## Ba2Sc2O5 (Ima2)
DFT (r2SCAN) results
theoretical density: 5.03 g/cc
energy relative to competing phases: 33 meV atom⁻¹
cohesive energy: 6.33 eV atom⁻¹

## MnCuGe (F-43m)
DFT (r2SCAN) results
theoretical density: 6.50 g/cc
cohesive energy: 3.66 eV atom⁻¹
total density of states (TDOS) at E_F: 0.198 per eV per atom

## Co8Ge (R-3)
DFT (r2SCAN) results
largest atomic magnetic moment: 1.97 μ_B
saturation magnetic polarisation J_s: 1.71 T
absolute spin polarisation at the Fermi level: 67 %
E(lowest non-FM order) − E(FM): 211 meV per magnetic atom

## Cs2Ni3Se4 (Fmmm)
r2SCAN+rVV10 results
formation energy: -0.8 eV atom⁻¹

## BaAl2O4 (I-4)
DFT (PBE) results
magnetization M: 0.0 Bohr magnetons per atom

## NaTl2YF6 (Fm-3m)
DFT (PBE) results
cell volume per atom: 18 Å³/atom

## Sm3Ni5Zn (P-3m1)
DFT (PBE) results
remark: 4f levels left out
calculated energy gap: 0.0 eV

## Nd2AlO3N (I4mm)
DFT (r2SCAN) results
remark: 4f moments left out
magnetization M: 0.0 Bohr magnetons per atom

## LiLuO2 (Fd-3m)
hybrid DFT (HSE06) results
calculated energy gap: 5.8 eV

## YIn2 (P63/mmc)
DFT (r2SCAN) results
shear modulus G: 30 GPa
elastic modulus: 78 GPa

## BrF5 (I4)
r2SCAN+rVV10 results
formation energy: -1.0 eV atom⁻¹

## Cs3CuCoO5 (P1)
DFT (r2SCAN) results
calculated energy gap: 1.1 eV

## NaLi2Zn3P3 (R3m)
DFT (r2SCAN) results
formation energy: -0.5 eV atom⁻¹

## Ag3BO3-II (R-3c)
DFT (r2SCAN) results
theoretical density: 6.25 g/cc
cohesive energy: 4.32 eV atom⁻¹

## CuCrO(PO4) (C2/c)
r2SCAN+U results
theoretical density: 4.47 g/cc
energy relative to competing phases: 11 meV atom⁻¹

## K2CuPdF6 (I4/mmm)
DFT (r2SCAN) results
largest atomic magnetic moment: 1.25 μ_B
saturation magnetic polarisation J_s: 0.00 T